DFT results

Task: estimate the PBE+D3(BJ) result for AsIn<sub>3</sub>Sb<sub>2</sub> in Imm2, No. 44.
Answer: calculated band gap 0.00 eV

Q: What does r2SCAN meta-GGA give for a neutral Na vacancy (VNa) in sodium titanium oxide (NaTiO<sub>2</sub>) in R3m, No. 160 (28-atom cell)?
A: The mean radial displacement of the defect's first coordination shell (positive outward) is 0.064 Å and the maximum host-atom displacement is 0.145 Å.

Q: What does DFT (PBEsol) give for a neutral Fe vacancy in Heusler FeCo2Ge in Fm-3m (32-atom cell)?
A: The mean radial displacement of the defect's first coordination shell (positive outward) is 0.032 Å and the maximum host-atom displacement is 0.062 Å.

Q: What does MACE-MPA-0+D3(BJ) (machine-learned potential) give for Ti3SiO8 in Immm?
A: The cell volume per atom is 9.8 A^3/atom.